First-principles data

rev-vdW-DF2 run on substrate-free 1L 2H-WSe2 with one I adatom (remark: not checked against measurements) finished: E_form of the neutral state, I-rich limit (μ_I = bulk I) = 0.79 eV